First-principles data

formula  case  method  remark  q(EF = E_VBM), a-Si3N4 [e]  stable defect charge for the Fermi level at the bottom of the conduction band of amorphous Si3N4 [e]
regular Si atom (as a self-trapping site) near the interface of SiO2 on Si3N4  5.4 Å into the amorphous Si3N4 from interface 1, at a site bonded to 4 N  r²SCAN  one site in one model; shallow levels aren't counted; the carrier is trapped on other atoms nearby  0.00  -2